First-principles data

| Compound | Space group | Case | Functional | Remark | Result |
|---|---|---|---|---|---|
| PtTa2Te2Se4 | C2/m | - | optPBE-vdW | doubtful: it includes the strain energy of another functional's geometry | ΔE_f -0.54 eV/atom |
| B4 magnesium selenide | - | substitutional Na on the Mg site, sublattice concentration 1/18 | r²SCAN+D4 | - | total spin moment per cell 1 μ_B; maximum local spin moment 0.149 μ_B |
| Ta5Ru | Cmmm | (010) surface, t_film = 20.5 Å | PET-MAD-S 1.6 (machine-learned potential) | - | surface energy per unit area 2.90 J/m^2 |
| 2H-niobium(IV) telluride | - | 2D sheet, layer count 3 | r²SCAN+D3(BJ) | - | density of states N(E) averaged over approximately E_F ± 0.2 eV 0.939 states/eV per atom |
| Hf5MnSb2 | I4/mcm | (101) surface, t_film = 9.8 Å | SevenNet-l3i5 (machine-learned potential) | - | surface energy per unit area 1.15 J/m^2 |
| SrBiAs | Cmcm | neutral Sr vacancy, 30-atom cell, from the pure elements | vdW-DF3-opt1 | doubtful: it includes the strain energy of another functional's geometry | formation enthalpy 3.53 eV |
| Sc8C2N2Se3S | C2/m | - | PET-OMAD-S (machine-learned potential) | - | bulk modulus B_0 127 GPa |
| stannite-type MgCu2SnSe4 | - | neutral Sn vacancy defect, 32-atom simulation cell, with respect to the elemental phases | r2SCAN | - | formation enthalpy 3.44 eV |
| V2GeO6 | C2/m | (100) surface, t_film = 13.8 Å | r2SCAN | - | vacuum work function 6.23 eV |
| TiPt2Cu | P4/mmm | (110) surface, 6.8 Å film | r2SCAN | - | avg. NN distance r_NN 2.611 Å; height difference between the highest and lowest nuclei in the film 4.646 Å; smallest interatomic separation 2.560 Å |
| HfZr2TiN4 | I-4m2 | neutral Zr-on-Ti antisite, 32-atom simulation cell, with respect to the elemental phases | TM | doubtful: it includes the strain energy of another functional's geometry | formation enthalpy -0.31 eV |
| TaCo8 | I4/mmm | - | PBEsol | - | isotropic aggregate V_S 3.213 km/s; Debye temperature Θ_D from the average sound velocity 480.1 K |
| Ra2AuO3 | Immm | (001) surface, t_film = 13.4 Å | HSE06 | - | vacuum work function 1.34 eV |
| K3NaCu2P2 | Pm | - | HSEsol | - | theoretical largest energy gap near the Fermi level 1.642 eV; theoretical HOMO-LUMO gap 1.642 eV |
| MgPt5Ag2 | I4/mmm | (100) surface, t_film = 5.9 Å | r²SCAN+SOC | - | theoretical E_gap 0.00 eV |
| RbLiPdF6 | P312 | (11-20) surface, 7.9 Å film | HSE12s | doubtful: it includes the strain energy of another functional's geometry | surface energy per unit area 0.90 J/m^2 |
| MoRuAl4 | Cmmm | (010) surface, t_film = 12.7 Å | LDA (VWN) | - | density of states N(E) averaged over approximately E_F ± 0.2 eV 0.617 states/eV per atom |
| Pt5Ag6 | C2/m | (100) surface, 9.1 Å film | HSE06 | - | density of states N(E) averaged over approximately E_F ± 0.2 eV 0.369 states/eV per atom |
| UFeSi | Pnma | - | SOGGA | doubtful: it includes the strain energy of another functional's geometry | ΔE_f -0.51 eV/atom |
| beta-silver gallate | - | substitutional Cd on the Ga site, sublattice concentration 1/8 | PBEsol | - | theoretical HOMO-LUMO gap 0.000 eV |
| H2InAsO5 | P-1 | substitutional Zn on the In site, sublattice concentration 1/4 | r2SCAN | - | substitutional energy 2.89 eV |
| LaAu4AgGa2 | R-3m | (11-20) surface, 8.9 Å film | PBEsol | - | vacuum work function 4.32 eV |
| UMoC2 | Pnma | - | r²SCAN+D3(BJ)-ATM | - | density of states N(E) averaged over approximately E_F ± 0.4 eV 0.919 states/eV per atom |
| Ge2Si7C | R3m | (11-20) surface, t_film = 3.7 Å | HSE06 | doubtful | valence band maximum below the vacuum level 5.00 eV |